{"formula": "amorphous 1:1:4 indium-gallium-zinc oxide", "case": "Zn atom (bonded to 4 O; to 5 O without the defect; 3.51 Å from the defect) at an O vacancy (charge +2; the missing O was bonded to 1 Ga and 3 Zn; nearest metals Zn at 1.8 Å, Zn at 2.3 Å, Zn at 2.3 Å, Ga at 2.3 Å and Ga at 3.2 Å)", "xc": "HSE06 on r2SCAN geometries", "remark": "such values missed their lab check; a learned potential made the glass; includes a lasting rearrangement of the glass", "quadrupole coupling C_Q of ⁶⁷Zn [MHz]": -10.7}
{"formula": "amorphous In-Zn-O with In:Zn = 1:1", "case": "Zn atom (bonded to 4 O; 3.01 Å from the defect) at interstitial H (charge +1; as a hydroxyl; nearest metals Zn at 2.5 Å, In at 2.6 Å, In at 2.6 Å, Zn at 2.6 Å and Zn at 2.9 Å)", "xc": "HSE06 on r2SCAN geometries", "remark": "such values missed their lab check; a learned potential made the glass; includes a lasting rearrangement of the glass", "quadrupole coupling C_Q of ⁶⁷Zn [MHz]": 32.6}
{"formula": "a-InGaZnO4 (cooling rate 3 K/ps)", "case": "Zn atom (bonded to 4 O; 2.58 Å from the defect) at interstitial H (charge +1; as a hydroxyl; nearest metals Zn at 2.6 Å, Ga at 2.6 Å, Zn at 2.7 Å, In at 2.8 Å and In at 3.2 Å)", "xc": "LAK on r2SCAN geometries", "remark": "such values missed their lab check; a learned potential made the glass; includes a lasting rearrangement of the glass; the sign means little, as η is near 1", "quadrupole coupling C_Q of ⁶⁷Zn [MHz]": -24.6}
{"formula": "amorphous In-Zn-O with In:Zn = 1:5", "case": "Zn atom (bonded to 4 O; 3.49 Å from the defect) at an O vacancy holding one H (charge -1; as H on metal; the missing O was bonded to 1 In and 3 Zn; nearest metals Zn at 1.8 Å, Zn at 2.2 Å, In at 2.3 Å, Zn at 2.5 Å and Zn at 3.1 Å)", "xc": "r²SCAN", "remark": "such values missed their lab check; a learned potential made the glass; it may ionize in a larger cell; metals trap two of the electrons, and in HSE06 such forms are almost never as stable as charge +1", "quadrupole coupling C_Q of ⁶⁷Zn [MHz]": -19.5, "field-gradient asymmetry η": 0.42}
{"formula": "amorphous 3:1:1 indium-gallium-zinc oxide", "case": "Zn atom (bonded to 5 O; 3.86 Å from the defect) at an O vacancy (charge 0; the missing O was bonded to 3 In and 1 Ga; nearest metals In at 1.7 Å, Ga at 1.7 Å, In at 2.6 Å, In at 2.8 Å and In at 3.5 Å)", "xc": "HSE06 on r2SCAN geometries", "remark": "such values missed their lab check; a learned potential made the glass", "quadrupole coupling C_Q of ⁶⁷Zn [MHz]": -25.6}
{"formula": "amorphous 1:1:2 indium-gallium-zinc oxide", "case": "Zn atom (bonded to 4 O at 1.96 to 2.11 Å), pristine, quenched model 6", "xc": "r²SCAN", "remark": "such values missed their lab check; a learned potential made the glass", "quadrupole coupling C_Q of ⁶⁷Zn [MHz]": 25.9, "field-gradient asymmetry η": 0.40}
{"formula": "amorphous 3:1:2 indium-gallium-zinc oxide", "case": "Zn atom (bonded to 5 O; to 4 O without the defect; 2.54 Å from the defect) at interstitial H (charge +1; as a hydroxyl; nearest metals Zn at 2.3 Å, Zn at 2.3 Å, Zn at 2.5 Å, In at 2.6 Å and In at 2.7 Å)", "xc": "r²SCAN", "remark": "such values missed their lab check; a learned potential made the glass", "quadrupole coupling C_Q of ⁶⁷Zn [MHz]": -16.0, "field-gradient asymmetry η": 0.26}
{"formula": "amorphous In-Zn-O with In:Zn = 1:3", "case": "Zn atom (bonded to 4 O; 3.80 Å from the defect) at an O vacancy (charge 0; the missing O was bonded to 1 In and 3 Zn; nearest metals Zn at 1.7 Å, In at 1.9 Å, Zn at 2.1 Å, Zn at 2.4 Å and Zn at 3.2 Å)", "xc": "HSE06 on r2SCAN geometries", "remark": "such values missed their lab check; a learned potential made the glass; it may ionize in a larger cell; the sign means little, as η is near 1", "quadrupole coupling C_Q of ⁶⁷Zn [MHz]": 14.6}
{"formula": "amorphous Ga-Zn-O with Ga:Zn = 1:5", "case": "Zn atom (bonded to 4 O at 1.92 to 2.15 Å), pristine, quenched model 1", "xc": "LAK on r2SCAN geometries", "remark": "such values missed their lab check; a learned potential made the glass", "quadrupole coupling C_Q of ⁶⁷Zn [MHz]": 21.4}
{"formula": "amorphous 1:3:2 indium-gallium-zinc oxide", "case": "Zn atom (neighbours O at 1.91, 1.98 and 2.05 Å; H at 1.65 Å; nearest metal Ga at 3.03 Å; 1.65 Å from the defect) at interstitial H (charge -1; as H on metal; nearest metals Zn at 1.7 Å, Zn at 1.7 Å, Zn at 2.4 Å, Zn at 3.1 Å and In at 3.1 Å)", "xc": "r²SCAN", "remark": "such values missed their lab check; a learned potential made the glass; usually not the lowest form at this charge; the sign means little, as η is near 1", "quadrupole coupling C_Q of ⁶⁷Zn [MHz]": -20.2, "field-gradient asymmetry η": 1}
{"formula": "amorphous In-Ga-Zn oxide (In:Ga:Zn = 2:1:2)", "case": "Zn atom (bonded to 4 O; 3.97 Å from the defect) at interstitial H (charge +1; as a hydroxyl; nearest metals Zn at 2.4 Å, Zn at 2.5 Å, In at 2.8 Å, Ga at 3.0 Å and In at 3.1 Å)", "xc": "HSE06 on r2SCAN geometries", "remark": "such values missed their lab check; a learned potential made the glass; the sign means little, as η is near 1", "quadrupole coupling C_Q of ⁶⁷Zn [MHz]": -29.3}
{"formula": "amorphous In-Ga-Zn oxide (In:Ga:Zn = 4:1:1)", "case": "Zn atom (bonded to 5 O; 3.91 Å from the defect) at interstitial H (charge +1; as a hydroxyl; nearest metals In at 2.7 Å, Ga at 2.7 Å, In at 2.7 Å, In at 2.8 Å and In at 2.9 Å)", "xc": "LAK on r2SCAN geometries", "remark": "such values missed their lab check; a learned potential made the glass", "quadrupole coupling C_Q of ⁶⁷Zn [MHz]": 27.2}
{"formula": "amorphous In-Ga-Zn oxide (In:Ga:Zn = 5:1:6)", "case": "Zn atom (bonded to 5 O; to 4 O without the defect; 3.64 Å from the defect) at an O vacancy (charge +2; the missing O was bonded to 1 In and 3 Zn; nearest metals Zn at 2.0 Å, In at 2.3 Å, Zn at 2.4 Å, Zn at 2.5 Å and In at 3.6 Å)", "xc": "r²SCAN", "remark": "such values missed their lab check; a learned potential made the glass", "quadrupole coupling C_Q of ⁶⁷Zn [MHz]": 14.5, "field-gradient asymmetry η": 0.66}
{"formula": "amorphous In-Ga-Zn oxide (In:Ga:Zn = 3:2:1)", "case": "Zn atom (bonded to 5 O; 2.26 Å from the defect) at interstitial H (charge -1; as a hydroxyl; nearest metals Zn at 2.3 Å, In at 2.5 Å, Ga at 2.6 Å, In at 2.8 Å and In at 3.4 Å)", "xc": "LAK on r2SCAN geometries", "remark": "such values missed their lab check; a learned potential made the glass; it may ionize in a larger cell; metals trap two of the electrons, and in HSE06 such forms are almost never as stable as charge +1", "quadrupole coupling C_Q of ⁶⁷Zn [MHz]": -15.8}
{"formula": "amorphous In-Zn-O with In:Zn = 5:1", "case": "Zn atom (bonded to 4 O; 3.66 Å from the defect) at an O vacancy holding two H (charge 0; as two H on metals; the missing O was bonded to 4 In and 1 Zn; nearest metals Zn at 1.7 Å, In at 2.4 Å, In at 2.6 Å, In at 2.7 Å and In at 2.7 Å)", "xc": "r²SCAN", "remark": "such values missed their lab check; a learned potential made the glass", "quadrupole coupling C_Q of ⁶⁷Zn [MHz]": 19.1, "field-gradient asymmetry η": 0.59}
{"formula": "amorphous In-Ga-Zn oxide (In:Ga:Zn = 1:3:6)", "case": "Zn atom (bonded to 4 O; 3.86 Å from the defect) at an O vacancy (charge +2; the missing O was bonded to 4 Zn; nearest metals Zn at 2.2 Å, Zn at 2.3 Å, Zn at 2.5 Å, Zn at 2.6 Å and Zn at 2.7 Å)", "xc": "HSE06 on r2SCAN geometries", "remark": "such values missed their lab check; a learned potential made the glass", "quadrupole coupling C_Q of ⁶⁷Zn [MHz]": 26.7}